Task: estimate the RPBE//r²SCAN+rVV10 result for the etch step (*O)2SiCl2 + HCl(g) + H2O(g) → (*O)SiCl3 + *OH + H2O(g) (HCl breaking the Si-O back bond, with H2O as the proton's relay; once the site has reacted with 1 HCl) on Cl-terminated α-cristobalite SiO<sub>2</sub>(101) (4.9 Cl nm⁻²) (simulation box with 1.63 nm² in-plane area) (remark: not checked against measurements).
Answer: energy of co-adsorption of both molecules prior to reaction (exothermic negative) 0.04 eV, net energy change from isolated reactants to isolated products 1.32 eV, ΔE<sub>rxn</sub> (separated reactants → separated products, best site found) 0.29 eV and energy change on forming the adsorbed products from the separated reactants 1.25 eV